HSE06//r2SCAN+rVV10 predicts that the reaction HCl(g) → HCl(surface, split or whole) on monolayer H-terminated Si(110) (one H per top Si atom) after adsorbing 4.8 HCl molecules per nm² (1.25 nm² slab cell) (remark: r2SCAN+rVV10 missed its lab check on metals; a rebuilt layer, which a real surface needn't reach) has a mean reaction energy (from zero up to this coverage) of -0.49 eV and a mean reaction energy (from 3.2 per nm² up to this coverage) of -0.64 eV.
transition-state theory on r2SCAN+rVV10 predicts that one H2 molecule in amorphous SiO2 (at one cell's bottleneck, in a ring of 6 Si and 6 O atoms, centred 2.3 Å from the nearest atom of the undisturbed glass, closest contact H to O 2.42 Å) (remark: not checked against measurements; a learned potential made the glass; uncertain by an order of magnitude or more) has a log10 of the permeability in mol/(m s Pa) (that cell's, dilute gas, 25 °C) of -18.8, a log10 of the permeability in mol/(m s Pa) (that cell's, dilute gas, 200 °C) of -16.7, a log10 of the permeability in mol/(m s Pa) (that cell's, dilute gas, 400 °C) of -15.6 and a log10 of the permeability in mol/(m s Pa) (that cell's, dilute gas, 900 °C) of -14.4.